Calculated properties

formula  symmetry  functional  result
Sc$_{8}$Cu$_{2}$In intermetallic  C2/m  r2SCAN  per-atom electron population of the occupied In(5p) states 3.0; band center ε_5p − E$_{F}$ of occupied In states -1.84 eV
FeSbTe  P2$_{1}$/c  r2SCAN  per-atom electron population of the occupied Fe(3d) states 7.0; band center ε_3d − E$_{F}$ of occupied Fe states -2.20 eV; per-atom electron population of the occupied Sb(5s) states 1.7; band center ε_5s − E$_{F}$ of occupied Sb states -9.65 eV; per-atom electron population of the occupied Sb(5p) states 3.3; band center ε_5p − E$_{F}$ of occupied Sb states -3.52 eV
Ta$_{2}$Cu intermetallic  I4/mmm  r2SCAN  per-atom electron population of the occupied Ta(5d) states 4.1; band center ε_5d − E$_{F}$ of occupied Ta states -2.15 eV; per-atom electron population of the occupied Cu(3d) states 9.6; band center ε_3d − E$_{F}$ of occupied Cu states -3.51 eV
Mg$_{6}$IrPt$_{2}$ intermetallic  P$\bar{3}$m1  r2SCAN  per-atom electron population of the occupied Ir(5d) states 8.8; band center ε_5d − E$_{F}$ of occupied Ir states -2.24 eV; per-atom electron population of the occupied Pt(5d) states 9.4; band center ε_5d − E$_{F}$ of occupied Pt states -3.49 eV
VMo$_{2}$Cr intermetallic  F$\bar{4}$3m  r2SCAN  per-atom electron population of the occupied V(3d) states 3.8; band center ε_3d − E$_{F}$ of occupied V states -1.63 eV; per-atom electron population of the occupied Mo(4d) states 5.3; band center ε_4d − E$_{F}$ of occupied Mo states -2.47 eV; per-atom electron population of the occupied Cr(3d) states 5.1; band center ε_3d − E$_{F}$ of occupied Cr states -1.79 eV
Sr$_{3}$Zn$_{2}$Ga$_{3}$ intermetallic  Cmcm  r2SCAN  per-atom electron population of the occupied Zn(3d) states 10; band center ε_3d − E$_{F}$ of occupied Zn states -7.26 eV; per-atom electron population of the occupied Ga(4s) states 1.5; band center ε_4s − E$_{F}$ of occupied Ga states -5.96 eV; per-atom electron population of the occupied Ga(4p) states 3.1; band center ε_4p − E$_{F}$ of occupied Ga states -1.59 eV
TiAl3-type TaNi$_{3}$  -  r2SCAN  per-atom electron population of the occupied Ta(5d) states 4.1; band center ε_5d − E$_{F}$ of occupied Ta states -3.44 eV; per-atom electron population of the occupied Ni(3d) states 8.8; band center ε_3d − E$_{F}$ of occupied Ni states -2.28 eV
BiCr(SeO$_{3}$)$_{3}$  P2$_{1}$2$_{1}$2$_{1}$  r²SCAN+U  per-atom electron population of the occupied Se(4p) states 2.1; VBM-referenced center of mass of the occupied Se 4p partial DOS -5.35 eV; per-atom electron population of the occupied O(2p) states 4.9; VBM-referenced center of mass of the occupied O 2p partial DOS -3.33 eV
Sc2InPuO8  Cmmm  r²SCAN+U  per-atom electron population of the occupied Pu(6d) states 1.6; VBM-referenced center of mass of the occupied Pu 6d partial DOS -3.68 eV; per-atom electron population of the occupied Pu(5f) states 4.7; VBM-referenced center of mass of the occupied Pu 5f partial DOS -2.16 eV; per-atom electron population of the occupied O(2p) states 4.7; VBM-referenced center of mass of the occupied O 2p partial DOS -2.09 eV
barium gold bismuth antimonide (BaAu$_{2}$BiSb)  P4/nmm  r²SCAN+rVV10  per-atom electron population of the occupied Bi(6p) states 3.6; band center ε_6p − E$_{F}$ of occupied Bi states -3.08 eV; per-atom electron population of the occupied Sb(5s) states 1.8; band center ε_5s − E$_{F}$ of occupied Sb states -9.72 eV; per-atom electron population of the occupied Sb(5p) states 4.0; band center ε_5p − E$_{F}$ of occupied Sb states -3.29 eV
CsK3Cu2P2  Pm  r²SCAN+rVV10  per-atom electron population of the occupied P(3p) states 4.6; VBM-referenced center of mass of the occupied P 3p partial DOS -1.69 eV
Sc$_{2}$CuIn$_{8}$ intermetallic  P4/mmm  r2SCAN  per-atom electron population of the occupied In(5p) states 2.1; band center ε_5p − E$_{F}$ of occupied In states -3.62 eV